First-principles data

* monoclinic HfO2 [P21/c], +1.12% [001]/[010] shear strain: HSE06 computed band gap 5.62 eV [experimental value: unstrained HfO2 (monoclinic, P21/c): band gap 5.7 eV]
* Cu2ZnSiS4 [Pc], +2% strain along [100], no Poisson relaxation: r2SCAN energy relative to the unstrained cell 3.818 meV/atom, uniaxial stress, positive in tension 3.355 GPa